According to PBEsol on r²SCAN+rVV10 geometries, a free-standing (100) film of 3 cation layers cut from anatase (I41/amd) TiO2 (bare) (remark: not checked against measurements; it may have no barrier to the lower form; only metastable) has a surface energy (mean of both faces) of 0.78 J/m² and a magnitude of the difference between its faces' vacuum levels of 0.00 eV.
According to r²SCAN on r²SCAN+rVV10 geometries, an M-phase (P21/c) ZrO2 (001) film with 6 layers of metal ions and vacuum on both sides (with 2 HCl taken up on each face per 27 Å² cell) (remark: not checked against measurements) has a surface energy (mean of both faces, relative to the crystal and free HCl at 0 K) of -0.14 J/m², an energy relative to the bulk monoclinic (P21/c) phase and free HCl at 0 K of -40.0 meV per cation and an energy change from the bare film (per HCl taken up, negative if favorable) of -1.443 eV.
At the one-shot HSE06 on r²SCAN+rVV10 orbitals and geometries level, a free-standing (110) film of 4 cation layers cut from non-polar orthorhombic (Pbcn) HfO2 (indexed on a 4.9 × 5.7 × 5.2 Å cell, bare) (remark: not checked against measurements) shows a surface energy (mean of both faces) of 1.48 J/m², an energy relative to the bulk monoclinic (P21/c) phase of 516.2 meV per cation and an energy of the crystal that it was cut from relative to the bulk monoclinic (P21/c) phase of 65.4 meV per cation.
At the LDA on r²SCAN+rVV10 geometries level, an M-phase (P21/c) Hf0.5Zr0.5O2 (010) film with 6 layers of metal ions and vacuum on both sides (Hf and Zr in alternate planes, at -3% biaxial strain, bare) (remark: not checked against measurements) shows a surface energy (mean of both faces, relative to the equally strained crystal) of 1.64 J/m², an energy relative to the bulk monoclinic (P21/c) phase without strain of 446.6 meV per cation, an energy of the equally strained crystal that it was cut from relative to the bulk monoclinic (P21/c) phase without strain of 20.2 meV per cation and a magnitude of the difference between its faces' vacuum levels of 0.04 eV.
According to r²SCAN+rVV10//rev-vdW-DF2, a (112) slab of molybdenum disilicide (MoSi2) (space group I4/mmm) (outer planes as cut: Si/Si/Mo/Si at depths of 0.0/0.7/1.3/2.0 Å, axes: 3.2 × 3.2 × 7.9 Å) (remark: not checked against measurements) has a surface energy (at mid-range chemical potentials) of 2.47 J/m².
At the rev-vdW-DF2 level, a (210) slab of scandium trialuminide (Al3Sc) (space group Pm-3m) (outer planes as cut: AlSc/Al2/AlSc/Al2 at depths of 0.0/0.9/1.8/2.7 Å) (remark: not checked against measurements) shows a surface energy (at mid-range chemical potentials) of 1.78 J/m², a surface energy (Al-poor limit) of 1.69 J/m² and a surface energy (Al-rich limit) of 1.87 J/m².
According to r²SCAN on r²SCAN+rVV10 geometries, a cubic MgO (100) slab model (rock salt, Fm-3m, 8 cation layers, no substrate) (2×2 cell, with 4 H2O taken up on each face per 35 Å² cell) (remark: the same calculation in r2SCAN+rVV10 missed its lab check) has a surface energy (mean of both faces, relative to the crystal and free H2O at 0 K) of -0.47 J/m² and an energy change from the bare film (per H2O taken up, negative if favorable) of -0.859 eV.